DFT results

r2SCAN+D3(BJ) predicts that C2H6N10O2 [P-1] (-1% biaxial strain in the (001) plane) (remark: doubtful) has a harmonic average of the effective mass of holes over crystal directions of 4.598 m0. PET-OMat-S (machine-learned potential) gives NiMn2Ge [P4/mmm] an E_f of -0.16 eV per atom. r2SCAN gives L12-ordered CuAu3 (+1% biaxial strain in the (110) plane) a calculated energy band gap of 0.00 eV. Experimentally, unstrained CuAu3 (ordered L1_2, Pm-3m) has a band gap of 0 eV (metallic, no gap). PBEsol gives ZrNbCN [P4/mmm] a N(E) within ~0.4 eV of EF of 0.362 states/eV per atom. PBEsol predicts that indium pyrosilicate [Fd-3m] (at 15 GPa) has a harmonic average of the effective mass of holes over crystal directions of 1.529 m0. LDA gives HgBeGe2N4 [C222] (remark: doubtful: it includes the strain energy of another functional's geometry) an E_f of 0.52 eV per atom. HISS predicts that Ir3Ag2Co2 [Cm] (-1.6% biaxial strain in the (001) plane) has a N(E) within ~0.2 eV of EF of 0.241 states/eV per atom, a spin polarization near the Fermi level of 18.74 % and a largest single-site spin moment (m_max) of 2.304 μ_B. SevenNet-0 (machine-learned potential) predicts that RuZr2Si3 [P6_3/mmc] has a lowest zone-center optical phonon frequency (negative if imaginary) of 65.59 cm⁻¹. TASK gives YBa4SbS8 [Cmmm] (remark: doubtful) an electron effective mass m* of 0.67 m0. r2SCAN gives Zr2IrPd3Si4 [P-4m2] an E_f of -0.80 eV per atom. EAM (force field) gives AlAuTi [P6_3/mmc] (+1.5% biaxial strain in the (10-10) plane) a strain energy of 3.366 meV atom⁻¹ and a half-trace of the in-plane stress tensor (compression negative) of 1.967 GPa. LDA (VWN) predicts that Ta3Ni4 [I4/mmm] has a N(E) within ~0.2 eV of EF of 0.524 states/eV per atom.